Calculated properties

compound & space group & system & method & result \\
\hline
Mg3Y4Ga intermetallic & P4/mmm & substitutional Ag impurity at the Mg site (next to 6 Mg and 8 Y), 1 in 12 & r²SCAN & length of lattice vector a 3.725 Å; unit-cell edge length c 15.01 Å; ⟨d⟩ from the doped site to its 14 NNs 3.461 Å; relative variation of the volume per atom -1.030 % \\
Ba2LaTaO6 (barium lanthanum tantalum oxide) & R-3 & - & GGA-PBEsol & length of lattice vector a 6.122 Å; unit-cell edge length c 14.65 Å \\
Ga5Al2Sb7 (gallium aluminum antimonide) & Cm & substitutional Sn impurity at the Ga site (site 5 of 5), 1 in 15 & GGA-PBEsol & length of lattice vector a 7.560 Å; unit cell dimension b 4.374 Å; unit-cell edge length c 24.86 Å; ⟨d⟩ from the doped site to its 4 NNs 2.835 Å; relative variation of the volume per atom 1.826 % \\
Ni2Zn3Ge (nickel zinc germanide) & Fd-3m & substitutional Pt impurity at the Ni site, 1 in 8 & r²SCAN & length of lattice vector a 10.85 Å; ⟨d⟩ from the doped site to its 12 NNs 2.665 Å; relative variation of the volume per atom 2.688 % \\
Mg3Cd2ZnTe6 (magnesium cadmium zinc telluride) & P-4m2 & - & r²SCAN & length of lattice vector a 4.551 Å; unit-cell edge length c 19.34 Å \\
Li2InGaSe4 (lithium indium gallium selenide) & I-4 & substitutional Si impurity at the Ga site, 1 in 5 & r²SCAN & length of lattice vector a 5.930 Å; unit-cell edge length c 11.37 Å; ⟨d⟩ from the doped site to its 4 NNs 2.305 Å; relative variation of the volume per atom 0.677 % \\
Pb3ZrTi2O9 & Pm & N substituting for O (site 8 of 9), 11.1% N & r²SCAN & length of lattice vector a 5.940 Å; unit cell dimension b 3.904 Å; unit-cell edge length c 9.241 Å; ⟨d⟩ from the doped site to its 2 NNs 2.120 Å; relative variation of the volume per atom 5.293 % \\
Sr4Ag & R-3m & Pd substituting for Ag, 1 in 7 & GGA-PBEsol & length of lattice vector a 8.697 Å; unit-cell edge length c 10.61 Å; ⟨d⟩ from the doped site to its 6 NNs 2.976 Å; relative variation of the volume per atom -1.133 % \\